Computed values

At the r²SCAN ΔSCF on r²SCAN+rVV10 geometries level, a Si atom (bonded to 3 H and N, and to 2 O of the surface) of intact adsorbed trisilylamine on hydroxylated monoclinic ZrO2(-111), with 4.5 bridging OH per nm² (coverage 0.75 per nm²) (remark: its lab check passed, but had no case like this) shows a Si 2p3/2 binding energy (referenced to the vacuum level of the adsorbate-free surface, calibrated to one measured line) of 105.55 eV.
At the RPBE on r²SCAN geometries level, rhenium impurity atoms dissolved in ZrSi₂ (zirconium disilicide) (space group Cmcm, No. 63) (rich limits from the elemental reference phases or the onset of spontaneous vacancy formation, neglecting secondary compound phases) (remark: the same calculation in r2SCAN missed its lab check; this route is in doubt) shows an activation energy for Zr-vacancy-mediated diffusion at equilibrium under Zr-rich conditions, referenced to the most stable site of 8.84 eV and a Q (V_Zr mechanism, equilibrium, Si-rich, from the most stable site) of 5.52 eV.
According to PBEsol ΔSCF on r²SCAN+rVV10 geometries, a C atom (in CH3; bonded to 3 H, and to 3 Cu of the surface) of reacted CdMe2 (split into CH3Cd (on Cu) and CH3 (on Cu)) on clean (111) surface of copper (adsorbate coverage of 1.14 per nm²) (remark: not checked against measurements; other products may be lower) has a core-level C 1s binding-energy shift (relative to C bonded to 3 H and Cd in gaseous CdMe2, after adding the adsorbate-free surface's work function) of -0.85 eV.
According to PBEsol on HSE06 geometries, a V_Ga-Mn_Ga pair in GaN (gallium(III) nitride) (charge -2, spin 3/2, about Cs symmetry, nucleus: N with 1 Mn at 1.72 Å and 2 Ga at 1.94 Å, 1.72 Å from the atom with the most spin) (remark: may be spin-contaminated) has an a_iso(¹⁴N) of -4.27 MHz, a ¹⁴N anisotropic hyperfine constant b (A∥ = a + 2b) of -1.67 MHz, a ¹⁴N nuclear quadrupole coupling constant of -0.51 MHz and a local spin population from Voronoi analysis of -0.093 electrons.
At the harmonic transition-state theory on RPBE//rev-vdW-DF2 level, the reaction Al(C2H5)(Cp)* → Al(Cp)* + C2H5* on Al/Rh-terminated RhAl(110) (remark: an adsorbate's ring lies on the surface, and has nearly left its metal) shows a decadic logarithm of the forward rate coefficient in s⁻¹ at 200 °C of 5.1, a decadic logarithm of the forward rate coefficient in s⁻¹ at 300 °C of 6.6 and a decadic logarithm of the forward rate coefficient in s⁻¹ at 400 °C of 7.7.
According to r²SCAN, an O atom (bonded to 1 In, 1 Ga and 1 Zn at 1.82 to 2.08 Å) in amorphous In-Ga-Zn-O (In:Ga:Zn = 1:3:6) (melt-quench model no. 7, without defects) (remark: such values missed their lab check; a learned potential made the glass) has a ¹⁷O quadrupolar coupling constant C_Q of 5.01 MHz and a quadrupolar asymmetry parameter η_Q of 0.14.
According to HSE06, the point defect Ge_Cd in CdTe (cadmium telluride) has a FWHM at 300 K of the luminescence from electron capture by a centre of charge +1 of 0.30 eV.
At the rev-vdW-DF2 level, the loss of one H atom from adsorbed CH₃N(C)CH₂CNC to the Co(0001) surface, leaving CH₃N(C)CHCNC* and H* shows a C–H distance in the transition state, breaking bond of 1.56 Å, a magnitude of the imaginary frequency at the transition state in the rigid-slab approximation of 963 cm-1, a net adsorbate charge at the transition state from Bader analysis of -1.37 e and a ΔZPE‡ (forward) of -0.16 eV.
At the RPBE//rev-vdW-DF2 level, CH3F adsorbed on Rh(100) (remark: the same calculation in rev-vdW-DF2 missed its lab check) shows an adsorption energy E_ads (negative = bound) of 0.12 eV and a formation energy (gas-phase references: CH₄, HF, H₂) of 1.33 eV.
According to LAK on r²SCAN geometries, an O atom (bonded to 1 Ga and 2 Zn; 3.99 Å from the defect) at interstitial H (charge +1; as a hydroxyl; nearest metals Ga at 2.3 Å, In at 2.8 Å, Ga at 3.0 Å, Zn at 3.1 Å and Ga at 3.2 Å) in amorphous In-Ga-Zn-O (In:Ga:Zn = 1:4:1) (remark: such values missed their lab check; a learned potential made the glass; includes a lasting rearrangement of the glass) has a ¹⁷O quadrupolar coupling constant C_Q of 3.93 MHz.
According to r²SCAN+rVV10, layered hexagonal AlN alloyed with Be and Hf (25% and 25% of the cation sublattice, respectively), flat layers imposed (fully relaxed Al₂₄Be₁₂Hf₁₂N₄₈ supercell, one special quasi-random structure) has an effective coordination number (ECN) of Al of 4.2, a mean bond length around Al of 1.939 Å, an effective coordination number (ECN) of Be of 2.8, a mean bond length around Be of 1.753 Å, an effective coordination number (ECN) of Hf of 4.6 and a mean bond length around Hf of 2.079 Å.
According to r²SCAN+rVV10, the reaction SbH3(g) → SbH2* + H* (dissociative adsorption) at the two atoms of the upper terrace's last dimer (bare Si and bare Si) on stepped silicon (001)-(2×1) surface, rebonded SB edge structure, all other surface sites capped by H (surface supercell of 4.73 nm²) (remark: this method missed its lab check on barriers; a barrierless path may exist; a lower path may exist) has an E_a from the adsorbed state of 0.10 eV, an E_TS relative to separated reactants of -0.23 eV, a reverse reaction barrier of 2.39 eV and a maximum uphill energy along the reaction pathway, from any state to any later one of 0.10 eV.